First-principles data

Compound, Symmetry, System, Theory, Remark, Result
the aqueous oxidation of the Si-Si bond of SiF3-SiH2SiH3 (a cluster model of silicon) by H2O2, -, "3 further explicit waters, etchant at 1 mol/L, multistep oxidation", PBE0-D3(BJ)/SMD//B3LYP-D4, "this method missed its lab check; in ωB97M-V/SMD it lies below a neighboring minimum, so is no barrier from that side", "Gibbs energy of the second transition state relative to the separated reactants (H transfer, 25 °C) 26.3 kJ/mol"
rutile tin(IV) oxide, -, "Cd replacing Sn (Cd_Sn), charge 0, spin 1, about D2h symmetry, nucleus: Cd with 6 O at 2.12 to 2.15 Å, part of the defect, 2.15 Å from the atom with the most spin", HSE06, -, net spin on the atom (in its Voronoi cell) 0.236 electrons; net s spin on the atom (in its PAW sphere) -0.038 electrons; net p spin on the atom (in its PAW sphere) -0.040 electrons; net d spin on the atom (in its PAW sphere) 0.300 electrons; net f spin on the atom (in its PAW sphere) -0.001 electrons
α-cristobalite SiO2(101) surface with 4.9 single silanols/nm², -, "etch step (*O)2(*S)SiF + H(g) → (*O)2SiHF + *S• (H• breaking the Si-S back bond, from the Si side; S in place of one of the site's O neighbours), in-plane cell area of 1.63 nm²", r²SCAN+rVV10, -, "highest occupied level of the slab (before the step, relative to vacuum) -7.26 eV; lowest unoccupied level of the slab (before the step, relative to vacuum) -1.59 eV; change in the cell's outward dipole (at the transition state, from the surface before the step) 0.03 e Å"
gaseous HfH2, -, name: hafnium dihydride, binary-encounter-Bethe (BEB) theory on G0W0 levels//ωB97X-D3(BJ), not checked against measurements; spin-contaminated, peak total electron-impact ionization cross section 7.50 Å²; electron energy at the peak of the ionization cross section 50 eV
aqueous-phase reaction between Si(NH2)3(SiH3) and H2O forming Si(OH)(NH2)3 and SiH4, -, "solutes in molecular (undissociated) form, 1 M in pure water, implicit solvation only", ωB97M-V/C-PCM//B3LYP-D4, checked against only a few measurements, Gibbs energy of reaction at 25 °C -131.6 kJ/mol
"GaN(10-10) with 4.1 × 10¹⁴ OH cm⁻² replaced by Cl, starting from one OH per top Ga and one H per top N", -, "reaction OH(surface) + HCl(g) → Cl(surface) + H2O(g), cell area 0.99 nm²", r²SCAN+rVV10, not checked against measurements, mean reaction energy (from zero up to this coverage) -0.50 eV; mean reaction energy (from 2.0 per nm² up to this coverage) -0.45 eV
bare La2O3(0001) in its hexagonal polymorph, -, "ordered monolayer of the thiol C18H38S (R-SH → RS* + H*, R = octadecyl, H* on a surface anion), areal density 3.74 nm⁻², 2-molecule supercell", rev-vdW-DF2, includes a rearrangement of the surface, number of gauche bonds in the tails 0 per cell; mean number of bonds to the surface 3 per molecule; mean bond length from the molecule's S to the surface's La 3.10 Å
W monomer on Cu(111) with a quarter of the first-layer atoms replaced by Pt, -, -, transition-state theory on PBEsol with r²SCAN+rVV10's prefactor, "not checked against measurements; the adatom is metastable, as it's lower once it enters or rearranges the surface; the added element's arrangement is assumed", rate per path of hopping in the easiest direction (25 °C) 8.8e+09 s⁻¹; rate per path of hopping in the easiest direction (100 °C) 2.5e+10 s⁻¹
Ir, Fm-3m, "Cu-N pair (Cu on Ir's site and interstitial N), 108-site supercell, 4.25 Å apart, sharing 1 host neighbour, N beside 4 Ir", r²SCAN, -, shortest N-Ir distance 1.91 Å
amorphous In-Ga-Zn oxide (In:Ga:Zn = 2:1:1), -, "In atom (with a share of the trapped electrons; neighbours O at 2.17, 2.18, 2.20, 2.37 and 2.37 Å; nearest metal In at 2.86 Å; 2.74 Å from the defect) at interstitial H (charge -1; as a hydroxyl; nearest metals Zn at 2.6 Å, Ga at 2.7 Å, In at 2.7 Å, In at 2.7 Å and Zn at 3.1 Å)", LAK ΔSCF on r²SCAN geometries, "not checked against measurements; a learned potential made the glass; it may ionize in a larger cell; metals trap two of the electrons, and in HSE06 such forms are almost never as stable as charge +1; without the cell's charged background, about 0.2 eV higher per unit of positive charge", core-level In 3d binding-energy shift (relative to its element's mean in the defect-free film) -0.33 eV
amorphous Ga-Zn oxide (Ga:Zn = 1:5), -, "Ga atom (bonded to 4 O at 1.81 to 1.85 Å), defect-free, quenched sample 6", r²SCAN with semicore states, such values missed their lab check; a learned potential made the glass, quadrupole coupling C_Q of ⁷¹Ga 7.1 MHz
H/Ge(001)-(2×1), -, "reaction BCl3(g) + H* → BCl2* + HCl(g) (exchange with a surface group; the two bonds swap partners) at a surface Sn atom next to Ge, surface supercell of 2.56 nm²", transition-state theory on ωB97M-V//r²SCAN+rVV10, not checked against measurements, "log10 of the rate of crossing the barrier in s⁻¹ (from the gas at 1 Torr, per free site, 300 °C) -9.9; log10 of the rate of crossing the barrier in s⁻¹ (from the gas at 1 Torr, per free site, 400 °C) -8.0; log10 of the rate of crossing the barrier in s⁻¹ (from the gas at 1 Torr, per free site, 500 °C) -6.6; log10 of the rate constant of crossing the barrier in s⁻¹ (from the adsorbed state, 300 °C) -1.0; log10 of the rate constant of crossing the barrier in s⁻¹ (from the adsorbed state, 400 °C) 1.1; log10 of the rate constant of crossing the barrier in s⁻¹ (from the adsorbed state, 500 °C) 2.7"
OH/Si(111) at 1 ML coverage (one OH atop each surface Si), -, "band of the O-H stretch of OH bonded to Si (5 modes per cell) at the reacting site before the step O-H* + SiMe3(NMe2) → O-SiMe3* + HNMe2, simulation cell of 1.2 nm²", PBEsol, an idealized termination, harmonic wavenumber (intensity-weighted mean) 3664 cm-1
CH3C(CH2)CH3 on aluminum-terminated D0₂₃-structured ZrAl3(110), -, -, rev-vdW-DF2, -, zero-point energy change on adsorption 0 eV; net Bader charge on the adsorbate -1.35 e; work function change on adsorption (one adsorbate per 1.47 nm²) 0.18 eV; highest harmonic wavenumber of the adsorbate 2969 cm-1
gaseous LaI2, -, name: lanthanum diiodide, binary-encounter-Bethe (BEB) theory on G0W0 levels//ωB97X-D3(BJ), not checked against measurements, peak total electron-impact ionization cross section 19.0 Å²; electron energy at the peak of the ionization cross section 50 eV
the reaction Co(CO)2* → Co(CO)* + CO* on Al/Co-terminated CoAl(110) precovered with 6.6 CO per nm², -, 0.91 nm² cell, harmonic transition-state theory on rev-vdW-DF2, "this method missed its lab check on clean surfaces' barriers; the program warned about an electronic state; the layer rearranges into a higher form than its reference, and a lower one may exist", log10 of the forward rate constant in s⁻¹ (200 °C) 4.1; log10 of the forward rate constant in s⁻¹ (300 °C) 5.8; log10 of the forward rate constant in s⁻¹ (400 °C) 6.9
wurtzite ZnS doped with 8.33% Cd on the cation sites, -, "zero stress, one Zn44Cd4S48 special quasirandom structure (SQS)", r²SCAN+rVV10, not checked against measurements, electromechanical coupling kt² 0.5 %
gaseous TiH3, -, name: titanium trihydride, CCSD(T)//ωB97X-D3(BJ), -, adiabatic electron affinity 1.11 eV
"hydroxylated MgO(111), with 13.1 bridging OH per nm²", -, "Cl atom (in Cl3Ti; bonded to Ti; accepting an H bond from O; Cl-Ti 2.46 Å) of the adsorbed product of the step O-H* + TiCl4 → O-TiCl3* + HCl, coverage 1.09 per nm²", r²SCAN on r²SCAN+rVV10 geometries, the product may have lower forms, "Bader charge of Cl (ground state) -0.70 e; Bader charge of Cl (with the core hole, counting its charge) 0.03 e; adsorbate's gain of Bader electrons with the core hole (which overstates the charge transfer) 0.23"
gallium monophosphide (GaP), -, "Te-H pair (Te_P–H_i), q = +1, S = 1/2, approximate Cs symmetry", r²SCAN on HSE06 geometries, this charge is never the stable one, net spin on all the Ga atoms 0.46 electrons; net spin on all the H atoms 0.20 electrons; net spin on all the P atoms 0.33 electrons; net spin on all the Te atoms 0.01 electrons
a-In–Ga–Zn–O with cation ratio In:Ga:Zn = 1:3:2, -, "Ga atom (bonded to 4 O; 2.92 Å from the defect) at an O vacancy (charge +2; the missing O was bonded to 1 In and 2 Ga; nearest metals In at 2.2 Å, Ga at 2.4 Å, Ga at 2.8 Å, Ga at 2.9 Å and Zn at 3.0 Å)", r²SCAN, "not checked against measurements; a learned potential made the glass; without the cell's charged background, about 0.2 eV higher per unit of positive charge; with the core hole its sign may differ", initial-state Ga 1s binding-energy shift (relative to its element's mean in the defect-free film) -0.19 eV; initial-state Ga 1s binding-energy shift (relative to the same atom without the defect) 0.10 eV
aqueous Zr-O scission with H3PO4 as the etching species (Zr(OH)3-OZr(OH)3 cluster for ZrO2), -, "with 1 additional explicit H₂O, etchant 1 mol/L, path beginning with the incoming ligand binding to the metal", PBE0-D3(BJ)/SMD//B3LYP-D4, "this method missed its lab check; includes the metal's uptake of water; the metal may hold too few waters; forms with a further bridge, which can be much lower, were left out", "Gibbs energy of the fourth transition state relative to the separated reactants (Zr-O breaks, 25 °C) -53.8 kJ/mol; Gibbs energy of the product complex relative to the separated reactants (25 °C) -63.6 kJ/mol"
"O interstitial at the Σ27 boundary joining (1 -4 1) and (-11 -4 5) planes of two bcc W grains, asymmetric, misorientation 35.4°", -, "site 80 of 88, sorted from most to least stable with an ML potential, 0.78 solute atoms nm⁻²", r²SCAN, not checked against measurements; it moved off that site as it relaxed, segregation energy from its most stable site in bulk W (negative if bound) -0.90 eV
rhombohedral Sb2Te3, R-3m, "Se on Te's site, on the 3a site with 6 Sb neighbours at a mean 3.17 Å", r²SCAN+rVV10 with HSE06 band edges, this method missed its lab check, only stable charge 0.00 e